{"compound": "BaZnO2", "space_group": "P3121", "method": "HSE06", "lattice parameter a [angstrom]": 5.894, "c lattice constant [angstrom]": 6.734, "density [g/cm³]": 5.771, "mean nearest-neighbour distance [angstrom]": 2.113, "distance from zinc to the closest atom in its first coordination shell [angstrom]": 1.935, "distance from Zn to its farthest first-shell neighbor [angstrom]": 2.031, "expt.": "a = 5.927 Å (hexagonal, distorted low-quartz type)"}